First-principles data

Q: What does transition-state theory on r2SCAN+rVV10 give for Mo(CO)6 adsorbed on a full inhibitor layer of aniline (bound by aniline → C6H6N* + ½ H2; 2.6 per nm²) on clean Mo(110) (1.54 nm² periodic slab, gas held at 10 Pa) (remark: not checked against measurements; with estimated vibrations)?
A: The log10 of the equilibrium fractional coverage by the intact molecule, ignoring reactions (250 °C) is -8.3.